First-principles data

Q: What does HSEsol give for the η-AuSn<sub>4</sub>(010) surface in #68 (d<sub>slab</sub> = 17.6 Å)?
A: The theoretical band gap is 0.00 eV.

Q: What does r2SCAN give for Si-site Ge (5-fold site) in tetragonal Ca<sub>2</sub>Pd<sub>4</sub>SnSi<sub>3</sub> in #115 (1 out of 12)?
A: The lattice constant a is 4.235 Å, the lattice constant c is 10.39 Å, the mean distance from the doped site to its 5 nearest neighbours is 2.524 Å and the change in volume per atom is 0.445 %.

Q: What does PBEsol give for a neutral vacancy on the O sublattice in rhombohedral MgLa<sub>2</sub>FeO<sub>6</sub> in #148 (supercell of 40 atoms)?
A: The density of states within about 0.4 eV of the Fermi level is 0.392 states/eV per atom, the spin polarisation near the Fermi level is -99.45 %, the net spin moment of the cell is 8 μB and the largest spin moment on one atom is 2.365 μB.

Task: estimate the HSE06 result for monoclinic Sr<sub>6</sub>Co<sub>2</sub>C<sub>6</sub>P<sub>5</sub>N in #6.
Answer: formation energy -0.20 eV/atom

Task: estimate the HSE06 result for a neutral vacancy on the B sublattice (site 2 of 3) in monoclinic Ta<sub>3</sub>W<sub>3</sub>B<sub>4</sub> in #5 (supercell of 30 atoms).
Answer: density of states within about 0.4 eV of the Fermi level 0.234 states/eV per atom

Q: What does r2SCAN give for K2MgGeS4 in C2 (remark: doubtful)?
A: The hole mass (harmonic mean over directions) is 1.765 m_e.

Task: estimate the r2SCAN result for Ba2MgS2I2 in I4/mmm.
Answer: volume 32.2 Å³/atom

Q: What does HSE06+D3(BJ) give for Te substituting for Se (site 2 of 3) in WMo2S3Se3 in P3m1 (1 in 12)?
A: The theoretical widest gap near the Fermi level is 1.162 eV and the theoretical gap between filled and empty levels is 1.162 eV.

Task: estimate the r2SCAN result for the (110) surface of Sc4FeZn3 in P4/mmm (6.8 Å film) (remark: doubtful).
Answer: work function 3.89 eV

Q: What does PBEsol give for the (100) surface of Sr2Ag2NiO2Se2 in I4/mmm (7.9 Å film)?
A: The work function is 3.30 eV.

Task: estimate the HSE06 result for monoclinic LaO<sub>2</sub> in #12.
Answer: lattice constant a 6.799 Å, lattice constant b 4.102 Å and lattice constant c 6.690 Å

Q: What does MS-PBEl give for Ga substituting for Ge in Sr2Pt3Al4Ge in P-4m2 (1 in 4)?
A: The density of states within about 0.4 eV of the Fermi level is 0.470 states/eV per atom.

Task: estimate the r2SCAN result for a neutral Ga-on-S antisite in HfGaS in P4/nmm (24-atom cell).
Answer: mean outward shift of the defect site's first shell of neighbours 0.097 Å and largest shift of a host atom 0.110 Å

Task: estimate the optPBE-vdW result for Si-site Al (next to 3 Ge, 3 Mo, 2 Si and 2 Ta) in monoclinic TaMo<sub>3</sub>Ge<sub>4</sub>Si<sub>4</sub> in #6 (1 out of 8) (remark: doubtful: it includes the strain energy of another functional's geometry).
Answer: substitution energy 0.43 eV

Task: estimate the HSE06 result for triclinic In<sub>2</sub>Al<sub>4</sub>AsSb<sub>5</sub> in #1.
Answer: theoretical widest gap near the Fermi level 0.982 eV and theoretical gap between filled and empty levels 0.982 eV

Task: estimate the PET-OMAD-S+D3(BJ) (machine-learned potential) result for a neutral As antisite on the Ga site (site 4 of 5) in orthorhombic Ga<sub>5</sub>AlP<sub>2</sub>As<sub>4</sub> in #25 (24-atom cell, chemical potentials of the pure elements).
Answer: formation energy 2.12 eV

Q: What does r2SCAN give for tetragonal Cu<sub>2</sub>TlAlSe<sub>4</sub> in #82?
A: The lattice constant a is 5.739 Å and the lattice constant c is 11.47 Å.

Q: What does BEEF-vdW give for monoclinic Ti<sub>4</sub>CoAl<sub>3</sub> in #8?
A: The density of states within about 0.4 eV of the Fermi level is 0.989 states/eV per atom.

Q: What does r2SCAN+D3(BJ) give for the (100) surface of Ga3Al2N2P3 in I-4m2 (5.4 Å film)?
A: The electron affinity is 4.69 eV.

Task: estimate the r2SCAN result for Fe2Ir3Zn in P4/mmm.
Answer: density of states within about 0.2 eV of the Fermi level 1.131 states/eV per atom, spin polarisation near the Fermi level 6.36 % and largest spin moment on one atom 2.812 μB

Task: estimate the r2SCAN result for Hf-site Sb in a sheet of HfZr<sub>2</sub>S<sub>6</sub> (1 out of 4).
Answer: lattice constant a 6.384 Å, height between the outermost atoms 2.881 Å, mean distance from the doped site to its 6 nearest neighbours 2.589 Å and change in area per atom 0.685 %

Q: What does MGGAC give for BaPdLiZn in R3m?
A: The density of states within about 0.4 eV of the Fermi level is 0.581 states/eV per atom.

Q: What does HSE06 give for K-site Sr in tetragonal potassium perruthenate in #88 (1 out of 4)?
A: The density of states within about 0.4 eV of the Fermi level is 0.158 states/eV per atom, the spin polarisation near the Fermi level is 98.67 %, the net spin moment of the cell is 5 μB and the largest spin moment on one atom is 0.621 μB.

Task: estimate the PET-MAD-S 1.6 (machine-learned potential) result for hexagonal Hf<sub>3</sub>N in #182 (remark: without LO-TO splitting).
Answer: highest zone-center phonon frequency 505 cm-1

Task: estimate the vdW-DF result for the tetragonal VRh(110) surface in #123 (d<sub>slab</sub> = 15.3 Å).
Answer: density of states within about 0.2 eV of the Fermi level 1.109 states/eV per atom

Task: estimate the r2SCAN result for BaVRuO6 in P312 (remark: not the ground state).
Answer: volume 14.4 Å³/atom

Task: estimate the PBEsol result for Pt8Zn3 in C2/m.
Answer: formation energy -0.27 eV/atom

Task: estimate the PET-OMat-S (machine-learned potential) result for the (010) surface of Cu2HgSiS3Se in Cm (15.5 Å film).
Answer: surface energy 0.36 J/m2

Task: estimate the r2SCAN result for La2Fe3 in P-3m1.
Answer: net magnetic moment 0.95 μB/atom

Task: estimate the r2SCAN result for the orthorhombic HgZn<sub>4</sub>STe<sub>4</sub>(100) surface in #44 (d<sub>slab</sub> = 4.3 Å).
Answer: ionization energy 5.68 eV

Q: What does HSE06 give for the monoclinic Nb<sub>2</sub>W<sub>8</sub>Mo(001) surface in #12 (d<sub>slab</sub> = 20.5 Å)?
A: The density of states within about 0.2 eV of the Fermi level is 0.461 states/eV per atom.

Task: estimate the r2SCAN result for the cubic PdHg(001) surface in #198 (d<sub>slab</sub> = 13.0 Å).
Answer: mean distance to the nearest neighbour 2.720 Å, distance between the film's outermost nuclei 11.27 Å and shortest distance between two atoms 2.698 Å